Computed values

Formula; Space group; System; Method; Remark; Conduction-band effective mass [mₑ]
C12H16CdN2S8; C2/m, no. 12; +1.6% biaxial strain in the (010) plane; HSE06+D3(BJ); -; 1.75
Mg3MoN4; Pmn21, no. 31; +1.5% biaxial strain in the (010) plane; MS-B86bl; -; 2.32
CdPb2SnTe4; R-3m, no. 166; -; r²SCAN; -; 0.13
super-tetragonal BiFeO3; -; -; rev-vdW-DF2; -; 1.70
C16H10ZnN4O2; P-1, no. 2; -; GAM; doubtful; 5.51
ClGeH3; Cmc21, no. 36; -; r²SCAN+rVV10; -; 0.58
ordered Ge0.2Si0.8C; Cm, no. 8; -; r²SCAN; doubtful; 0.29
InSe; -; sheet, +1.6% uniaxial strain along a shortest lattice vector, other dimensions held; r²SCAN; -; 0.19
MgS3Te3Zn5; P3m1, no. 156; +0.75% uniaxial strain along [11-20]; GGA-PBEsol; -; 0.13
Sc2GeTe4; Fd-3m; -; LDA; doubtful; 0.31
CaGeSe2; Fd-3m, no. 227; -; GGA-PBEsol; -; 0.26
C4Cl3CoO4Si; R3; at 1.5 GPa; rVV10; -; 2.99
SnH3Cl; Cmc21; -; rev-vdW-DF2; -; 0.50
α-Li3N; -; +2.4% biaxial strain in the (0001) plane, other dimensions held; TASK; -; 0.33
CaGa4O7; C2/c, no. 15; -; GLLB-SC; -; 0.42
InGaMgSe4; R3m; -; SCAN+rVV10; doubtful: the gap is so narrow that the bands may be inverted; 0.12